Calculated properties

Compound, Space group, Functional, Result
Co5Cu, No. 38, r2SCAN meta-GGA, mean atomic volume 10.8 Å^3/atom
Ge(SeO3)2, No. 14, HSE06+D3, net magnetization 0.00 μ_B/atom